At the MACE-MPA-0+D3(BJ) (machine-learned potential) level, Ca3Sb2S4Te2 (R-3m) (-1.5% biaxial strain in the (0001) plane) shows a strain energy of 3.303 meV atom⁻¹ and an average in-plane stress (tensile positive) of -1.388 GPa.

At the PBEsol level, ScAlN2 (Pmc21) (+1.5% uniaxial strain along [010], other dimensions held) shows a strain energy of 2.340 meV atom⁻¹ and a uniaxial tensile stress (negative in compression) of 4.472 GPa.

According to SCAN+rVV10, hafnon (hafnium(IV) silicate) (+1.5% uniaxial strain along [001], other dimensions held) has a strain energy of 3.346 meV atom⁻¹ and a uniaxial tensile stress (negative in compression) of 7.183 GPa.

According to rVV10, 3R-moly disulfide (R3m) (+1.2% shear strain between [1-100] and [0001]) has a strain energy of 0.130 meV atom⁻¹ and a τ of 0.193 GPa.

At the PBEsol+D3(BJ) level, LN-type zinc tin trioxide (+1.5% uniaxial strain along [0001]) shows a strain energy of 1.316 meV atom⁻¹ and a uniaxial tensile stress (negative in compression) of 2.747 GPa.

At the MACE-MPA-0 (machine-learned potential) level, NbIrSn (F-43m) (+1.6% biaxial strain in the (001) plane, other dimensions held) shows a strain energy of 11.13 meV atom⁻¹ and an average in-plane stress (tensile positive) of 5.258 GPa.

According to rVV10, hexagonal lanthanum sesquioxide (P-3m1) (+2.4% biaxial strain in the (10-10) plane, other dimensions held) has a strain energy of 13.97 meV atom⁻¹ and an average in-plane stress (tensile positive) of 5.328 GPa.

At the PBEsol level, wurtzite zinc telluride (P63mc) (+3% biaxial strain in the (11-20) plane, other dimensions held) shows a strain energy of 17.39 meV atom⁻¹ and an average in-plane stress (tensile positive) of 3.114 GPa.

According to PBEsol, zinc orthosilicate (I-42m) (+0.5% uniaxial strain along [001]) has a strain energy of 0.030 meV atom⁻¹ and a uniaxial tensile stress (negative in compression) of 0.237 GPa.

At the optB88-vdW level, rock-salt lead monoselenide (+3.6% shear strain between [001] and [110]) shows a strain energy of 2.012 meV atom⁻¹ and a τ of 0.601 GPa.

At the r2SCAN level, InGaAlAs3 (P3m1) (+1.5% uniaxial strain along [0001]) shows a strain energy of 2.114 meV atom⁻¹ and a uniaxial tensile stress (negative in compression) of 1.873 GPa.

According to r2SCAN, 2H delafossite copper aluminum dioxide (+0.8% biaxial strain in the (10-10) plane) has a strain energy of 1.945 meV atom⁻¹ and an average in-plane stress (tensile positive) of 3.876 GPa.

At the PBEsol level, NbFeSb (F-43m) (-2% biaxial strain in the (001) plane) shows a strain energy of 17.59 meV atom⁻¹ and an average in-plane stress (tensile positive) of -8.260 GPa.

According to revTPSS, the gallium aluminum nitride GaAlN2 (P4/nmm) (+1.6% biaxial strain in the (001) plane) has a strain energy of 5.092 meV atom⁻¹ and an average in-plane stress (tensile positive) of 6.119 GPa.

According to SCAN+rVV10, wolframite-type magnesium wolframate (+2% biaxial strain in the (001) plane, other dimensions held) has a strain energy of 8.368 meV atom⁻¹ and an average in-plane stress (tensile positive) of 6.343 GPa.

At the PET-OMAD-S (machine-learned potential) level, wurtzite aluminium nitride (P63mc) (-0.8% biaxial strain in the (11-20) plane) shows a strain energy of 1.727 meV atom⁻¹ and an average in-plane stress (tensile positive) of -3.214 GPa.

According to PBEsol, Ba2MgCd3Ge4 (C222) (+0.5% biaxial strain in the (001) plane) has a strain energy of 0.408 meV atom⁻¹ and an average in-plane stress (tensile positive) of 0.431 GPa.

According to r2SCAN-L, rubidium tellurite (P321) (-0.75% biaxial strain in the (0001) plane) has a strain energy of 0.691 meV atom⁻¹ and an average in-plane stress (tensile positive) of -0.443 GPa.

At the rVV10 level, HfZr4Se10 (P-3m1) (+1% uniaxial strain along [11-20]) shows a strain energy of 0.793 meV atom⁻¹ and a uniaxial tensile stress (negative in compression) of 0.971 GPa.

At the PBEsol level, intermetallic HfPtPdCu (I-4m2) (+1.6% biaxial strain in the (001) plane) (remark: doubtful) shows a strain energy of 6.322 meV atom⁻¹.

According to MACE-MPA-0 (machine-learned potential), In2GaZnAu4Ba2 (C222) (+2% biaxial strain in the (001) plane, other dimensions held) has a strain energy of 6.305 meV atom⁻¹ and an average in-plane stress (tensile positive) of 1.874 GPa.

At the r2SCAN level, beryllium telluride (P42/mnm) (-2% uniaxial strain along [110]) shows a strain energy of 1.704 meV atom⁻¹ and a uniaxial tensile stress (negative in compression) of -1.125 GPa.

According to LDA, CsCl-type potassium hydride (Pm-3m) (+2.4% biaxial strain in the (001) plane, other dimensions held) has a strain energy of 3.678 meV atom⁻¹ and an average in-plane stress (tensile positive) of 1.379 GPa.

According to HSE06+D3, Al2Mg2Te4Se (P-3m1) (+0.5% uniaxial strain along [1-100]) (remark: doubtful: the cell may not be fully relaxed) has a strain energy of 0.121 meV atom⁻¹ and a uniaxial tensile stress (negative in compression) of 0.387 GPa.

According to vdW-DF3-opt2, Cs2NaIrCl6 (Fm-3m) (+0.8% uniaxial strain along [110]) has a strain energy of 0.176 meV atom⁻¹ and a uniaxial tensile stress (negative in compression) of 0.285 GPa.

According to r2SCAN, VMnAl2 (F-43m) (-3% uniaxial strain along [110], other dimensions held) has a strain energy of 11.24 meV atom⁻¹ and a uniaxial tensile stress (negative in compression) of -9.868 GPa.

At the r2SCAN level, ZrLi2KCsSe4 (P2) (-2% uniaxial strain along [100]) shows a strain energy of 1.191 meV atom⁻¹ and a uniaxial tensile stress (negative in compression) of -0.619 GPa.

At the PBEsol level, Ge7Si3 (R3m) (+2.4% biaxial strain in the (11-20) plane) shows a strain energy of 13.17 meV atom⁻¹ and an average in-plane stress (tensile positive) of 3.839 GPa.

According to rigid-ion Morse (force field), TiGeSi2O8 (Immm) (-0.8% biaxial strain in the (001) plane) has a strain energy of 2.522 meV atom⁻¹ and an average in-plane stress (tensile positive) of -5.625 GPa.

According to PBEsol, Lu2Ac2Te5S (Cm) (-2.4% biaxial strain in the (010) plane, other dimensions held) has a strain energy of 14.53 meV atom⁻¹ and an average in-plane stress (tensile positive) of -3.274 GPa.

According to PET-OMat-S (machine-learned potential), hexagonal LiO (P63/mmc) (-0.8% biaxial strain in the (0001) plane) has a strain energy of 0.742 meV atom⁻¹ and an average in-plane stress (tensile positive) of -1.857 GPa.

According to PET-OMat-S (machine-learned potential), the magnesium zinc oxide Mg5ZnO6 (R32) (+1% biaxial strain in the (0001) plane) has a strain energy of 1.574 meV atom⁻¹ and an average in-plane stress (tensile positive) of 2.144 GPa.